First-principles data

Task: estimate the r2SCAN result for La9Ru4In5 [I4/mmm].
Answer: density of states within about 0.4 eV of the Fermi level 0.689 states/eV per atom

Q: What does MS-B86bl give for Ti2AlC MAX phase [P6_3/mmc]?
A: The density of states within about 0.4 eV of the Fermi level is 0.370 states/eV per atom.

Q: What does r2SCAN give for a neutral H interstitial in Hf6FeNi [C2/m] (32-atom cell)?
A: The density of states within about 0.4 eV of the Fermi level is 0.940 states/eV per atom.

Task: estimate the PBEsol result for Hf4NbN5 [I4/m].
Answer: density of states within about 0.4 eV of the Fermi level 0.279 states/eV per atom

Q: What does vdW-DF3-opt2 give for a neutral Hf-on-Zn antisite (site 3 of 4) in HfZr2NbZn8 [Cm] (36-atom cell)?
A: The density of states within about 0.4 eV of the Fermi level is 0.863 states/eV per atom.

Task: estimate the r2SCAN+rVV10 result for a neutral S-on-Se antisite (site 2 of 2) in W3ReS4Se4 [Pmm2] (24-atom cell).
Answer: density of states within about 0.4 eV of the Fermi level 0.187 states/eV per atom, spin polarisation near the Fermi level 11.73 %, net spin moment of the cell 1.009 μB and largest spin moment on one atom 0.367 μB

Task: estimate the PBEsol result for a neutral B interstitial in Ba2Pd3AuSn4 [P-4m2] (30-atom cell).
Answer: density of states within about 0.4 eV of the Fermi level 0.509 states/eV per atom

Task: estimate the PBEsol result for NbIr3 [R-3m].
Answer: density of states within about 0.4 eV of the Fermi level 0.432 states/eV per atom, shear modulus (Hill average) 227.7 GPa, Young's modulus (Hill average) 560.2 GPa, elastic constant C11 578.4 GPa, elastic constant C12 230.0 GPa and elastic constant C44 272.4 GPa

Task: estimate the r2SCAN result for a neutral Mo vacancy defect (site 3 of 3) in NbWMo6 [P4/mmm] (32-atom cell).
Answer: density of states within about 0.4 eV of the Fermi level 0.548 states/eV per atom

Q: What does r2SCAN+SOC give for Zr5C3N2 [R-3m]?
A: The density of states within about 0.4 eV of the Fermi level is 0.219 states/eV per atom.

Task: estimate the r2SCAN+SOC result for Ta substituting for Nb (site 1 of 2) in HfNbN2 [P-6m2] (1 in 12).
Answer: density of states within about 0.4 eV of the Fermi level 0.286 states/eV per atom

Q: What does rVV10 give for P substituting for Se (site 1 of 4) in SnPt3Se8 [P-3m1] (1 in 32)?
A: The density of states within about 0.4 eV of the Fermi level is 0.241 states/eV per atom.

Q: What does r2SCAN give for Sn substituting for Al in Y3AlC3 [Pmma] (1 in 4)?
A: The density of states within about 0.4 eV of the Fermi level is 0.288 states/eV per atom.

Task: estimate the PBEsol result for Zn substituting for In in rock-salt indium monotelluride (1 in 16).
Answer: density of states within about 0.4 eV of the Fermi level 0.405 states/eV per atom

Q: What does PBEsol give for Lu substituting for Y in alpha-yttrium dicarbide (1 in 8)?
A: The density of states within about 0.4 eV of the Fermi level is 0.251 states/eV per atom.

Task: estimate the BEEF-vdW result for Ta substituting for Ni in NiAl2O4 [I41/amd] (1 in 4).
Answer: density of states within about 0.4 eV of the Fermi level 0.280 states/eV per atom, spin polarisation near the Fermi level -76.34 %, net spin moment of the cell 3 μB and largest spin moment on one atom 1.294 μB

Q: What does AM05 give for Mo substituting for Fe in Zr2Nb3Fe [R-3m] (1 in 4)?
A: The density of states within about 0.4 eV of the Fermi level is 1.018 states/eV per atom.

Q: What does LDA give for Sn substituting for In in rock-salt indium arsenide [Fm-3m] (1 in 16)?
A: The density of states within about 0.4 eV of the Fermi level is 0.531 states/eV per atom.

Task: estimate the vdW-DF2 result for TiV2Ir [F-43m].
Answer: density of states within about 0.4 eV of the Fermi level 0.846 states/eV per atom

Task: estimate the LDA result for HfZrC2 [P3m1].
Answer: density of states within about 0.4 eV of the Fermi level 0.155 states/eV per atom

Task: estimate the revTPSS result for a neutral Ge-on-Sn antisite in Sn2SiGe3 [I-4m2] (30-atom cell).
Answer: density of states within about 0.4 eV of the Fermi level 0.061 states/eV per atom

Task: estimate the r2SCAN result for Mg substituting for Ti in Hf3TiC4 [C2/m] (1 in 6).
Answer: density of states within about 0.4 eV of the Fermi level 0.208 states/eV per atom

Q: What does HSE06 give for La substituting for Sr (16-fold site) in Sr3Ag11 [C2/m] (1 in 6)?
A: The density of states within about 0.4 eV of the Fermi level is 0.317 states/eV per atom.

Task: estimate the v2-sregTM result for a neutral C interstitial in Ta3Ge2 [P4/mbm] (30-atom cell).
Answer: density of states within about 0.4 eV of the Fermi level 0.529 states/eV per atom